DFT results

Q: What does AM05 give for a neutral Ni-on-Cu antisite (site 1 of 2) in Zr2RhNiCu2In2 (space group P-4m2) (32-atom cell)?
A: The density of states within about 0.4 eV of the Fermi energy is 0.599 states/eV per atom.

Q: What does HSEsol give for a (100) slab of SrAuCuGe₂ (space group I4̄m2, No. 119) (10.9 Å film) (remark: doubtful: it includes the strain energy of another functional's geometry)?
A: The surface energy γ is 1.06 J m⁻².

Task: estimate the HSEsol result for a (101̄1) slab of Ag₄In (space group R3̄m, No. 166) (5.1 Å film).
Answer: density of states within about 0.2 eV of the Fermi energy 0.263 states/eV per atom

Task: estimate the PBEsol result for a neutral C vacancy (next to 4 Nb and 2 Ti) in Ti₃Nb₃C₂N₄ (space group Pm, No. 6) (24-atom cell).
Answer: mean outward displacement of first-shell atoms from the defect site 0.055 angstrom and greatest distance moved by any host atom 0.138 angstrom

Task: estimate the BEEF-vdW result for Ta₅BGe₃ (space group P6₃/mcm, No. 193).
Answer: density of states within about 0.4 eV of the Fermi energy 0.430 states/eV per atom

Q: What does PBEsol give for a neutral Ga vacancy (12-fold site) in ScZnGa₅ (space group P4/mmm, No. 123) (28-atom cell)?
A: The density of states within about 0.4 eV of the Fermi energy is 0.363 states/eV per atom.

Task: estimate the PBEsol result for vanadium dioxide (space group C2/m, No. 12).
Answer: polycrystalline P-wave velocity 7.446 km/s, transverse sound velocity vt of the polycrystalline aggregate 3.927 km/s and θD^el 604.8 K
Experimentally, VO2.00 (alloy) has a Debye temperature of 700 K (powder, calorimetric, from heat capacity at 150 K, semiconducting phase).

Task: estimate the PBEsol result for a (112̄0) slab of Ti₃TaGa₂C₂ (space group P3m1, No. 156) (4.6 Å film).
Answer: density of states within about 0.2 eV of the Fermi energy 0.750 states/eV per atom

Task: estimate the WC result for a (001) slab of iron monoboride (space group Pnma, No. 62) (4.0 Å film).
Answer: magnetic moment per atom 0.96 μB per atom

Task: estimate the HSE06 result for a (100) slab of InGa₅N₆ (space group C2, No. 5) (9.7 Å film).
Answer: mean nearest-neighbour (NN) spacing 1.918 angstrom, film thickness measured between the outermost atomic centers 8.376 angstrom and minimum distance between any two atoms 1.844 angstrom

Task: estimate the r2SCAN result for a neutral Li interstitial in SnHf2MoS8 (space group C2/m) (24-atom cell).
Answer: greatest distance moved by any host atom 0.119 angstrom

Task: estimate the HISS result for a (100) slab of SrPd₂P₄ (space group I4/mmm, No. 139) (3.4 Å film) (remark: doubtful: it includes the strain energy of another functional's geometry).
Answer: surface energy γ 0.76 J m⁻²

Task: estimate the LDA result for a B atom occupying a Si lattice site in ordered Si₀.₅Ge₀.₂₅Sn₀.₂₅ (space group Fmm2, No. 42) (1 in 16) (remark: doubtful).
Answer: substitutional energy 0.81 eV

Q: What does HSE06 give for the (110) surface of D03 Ta3W (space group Fm-3m) (6.9 Å film)?
A: The theoretical energy gap is 0.00 eV.

Q: What does r2SCAN+D3(BJ)+SOC give for a (0001) slab of Ca₂Pd₆Sn (space group P3̄m1, No. 164) (17.9 Å film)?
A: The surface energy γ is 1.32 J m⁻².

Q: What does PBEsol give for the (100) surface of LuMn2Ge2 (space group I4/mmm) (7.7 Å film)?
A: The mean nearest-neighbour (NN) spacing is 2.479 angstrom, the film thickness measured between the outermost atomic centers is 6.110 angstrom and the minimum distance between any two atoms is 2.333 angstrom.

Q: What does PBEsol give for Ba₂NbO₄ (space group I4/mmm, No. 139)?
A: The formation enthalpy is -2.87 eV/atom.

Task: estimate the r2SCAN result for a Pb atom occupying an Al lattice site in BeAl₂SiN₄ (space group I4̄2m, No. 121) (1 in 16).
Answer: lattice parameter a 4.253 angstrom, c-axis length 8.519 angstrom, average of the 4 shortest interatomic distances from the doping site 2.193 angstrom and volume change per atom 2.413 %

Q: What does PBEsol give for a (100) slab of lutetium scandate (space group Pnma, No. 62) (8.4 Å film)?
A: The E_vac − E_CBM is 2.73 eV.

Task: estimate the HSEsol result for a (111) slab of Cs₂BiF₆ (space group Fm3̄m, No. 225) (5.4 Å film) (remark: doubtful: the average over energy may be far from the value at the Fermi level itself, and can even change the other way).
Answer: density of states within about 0.2 eV of the Fermi energy 0.518 states/eV per atom

Q: What does SevenNet-l3i5 (machine-learned potential) give for Ba2TmCu3O6 (space group P4/mmm)?
A: The stiffness matrix element C44 is 22.12 GPa, the Voigt-Reuss-Hill Poisson ratio ν_VRH is 0.308, the polycrystalline P-wave velocity is 4.628 km/s, the transverse sound velocity vt of the polycrystalline aggregate is 2.438 km/s and the θD^el is 328.2 K.

Q: What does r2SCAN give for Y₅SnS₄ (space group I4/m, No. 87)?
A: The density of states within about 0.2 eV of the Fermi energy is 0.394 states/eV per atom.

Task: estimate the MACE-MPA-0 (machine-learned potential) result for LaAu₂ZnAl (space group F222, No. 22).
Answer: bulk modulus 80 GPa

Q: What does HSE06 give for a (001) film of ScPdGa (about 8 Å thick, with Si for the outermost Ga)?
A: The density of states within about 0.2 eV of the Fermi energy is 0.332 states/eV per atom.

Q: What does PBEsol give for LiBaGaP2 (space group C2/m)?
A: The lowest optical-branch frequency at the BZ center (negative for an imaginary mode) is 57.50 cm-1.

Q: What does PBEsol give for a sheet of cobalt(III) chloride?
A: The E_vac − E_CBM is 5.26 eV.

Task: estimate the vdW-DF2 result for Ni substituting for Al in ZnAl2Te4 (space group P-42m) (1 in 8).
Answer: total spin moment per cell 2.919 μB and largest local magnetic moment (spin contribution) 1.246 μB

Task: estimate the r2SCAN result for a (110) film of RuNi₂Cu₂Al₅ (about 8 Å thick (on the ordered crystal's own axes)).
Answer: density of states within about 0.2 eV of the Fermi energy 0.398 states/eV per atom

Task: estimate the PBEsol result for Al3PAs2 (space group P63mc).
Answer: bulk modulus 77 GPa

Q: What does r2SCAN+D3(BJ) give for CuGeO3 (space group C2/m) (remark: not the ground state)?
A: The largest local magnetic moment (spin contribution) is 0.690 μB.

Q: What does r2SCAN give for RuCo₂NiPtAl₅ (space group Amm2, No. 38)?
A: The cell volume per atom is 12.5 Å^3/atom.

Q: What does HSEsol give for a (112̄0) slab of CsY₂TlSe₄ (space group P6̄m2, No. 187) (4.1 Å film)?
A: The theoretical energy gap is 3.25 eV.